DFT results

Compound & Space group & System & Functional & Remark & Result \\
\hline
ZnCaO$_{2}$ & P$\bar{6}$m2 & - & PBEsol & - & directionally averaged hole effective mass (harmonic mean) 1.122 m₀; Voigt–Reuss–Hill shear modulus 35.73 GPa; Young's modulus E in the Hill approximation 96.87 GPa; elastic stiffness coefficient c$_{11}$ 143.3 GPa; elastic stiffness coefficient c$_{12}$ 114.9 GPa \\
SrTiNi2Bi2 & R3m & +0.8% biaxial strain in the (0001) plane & MACE-MPA-0 (machine-learned potential) & - & strain energy 1.080 meV atom⁻¹; average in-plane normal stress (+ tensile, − compressive) 0.922 GPa \\
ordered PdIrGe$_{0.5}$Si$_{0.5}$ & P$\bar{6}$m2 & - & PBE & doubtful: it includes the strain energy of another functional's geometry & heat of formation -0.09 eV per atom \\
Cu$_{2}$AlCo & P4mm & - & vdW-DF-C09 & doubtful: it includes the strain energy of another functional's geometry & heat of formation -0.13 eV per atom \\
Zn2Ge2AsP3 & C2 & - & PBE+D3 & doubtful & average electron effective mass 0.23 m₀ \\
ordered Sn$_{0.75}$Ge$_{0.25}$O & - & 2D sheet & GLLB-SC & - & theoretical minimum direct band gap 5.177 eV \\
AlB$_{3}$As$_{4}$ & Pmm2 & at 1.5 GPa & PBE+D3(BJ) & - & V/N 18.3 Å^3/atom \\
LuInTa2O8 & P2 & +3% biaxial strain in the (001) plane & PBEsol & - & average electron effective mass 2.16 m₀ \\
CdGe$_{2}$Br$_{6}$ & P$\bar{3}$m1 & - & HSE06@PBE & - & theoretical bandgap 3.00 eV \\
Na$_{3}$P & Fm$\bar{3}$m & on the lattice of Na3As & r2SCAN & without LO-TO splitting & highest optical phonon frequency at Γ 189 cm-1 \\
alpha-AuO$_{2}$F$_{6}$ & - & - & r2SCAN+rVV10 & doubtful: the average over energy may be far from the value at the Fermi level itself, and can even change the other way & N(E) within ~0.2 eV of E$_{F}$ 0.712 states/eV per atom \\
CdHgZnTe3 & Imm2 & +3% biaxial strain in the (001) plane & r2SCAN & - & average electron effective mass 0.05 m₀ \\